First-principles data

Calculations on Li substituting for Mg in Mg2LaPt (space group Cmcm) (1 in 12) with MACE-MPA-0 (machine-learned potential) yield a substitution energy of 0.28 eV.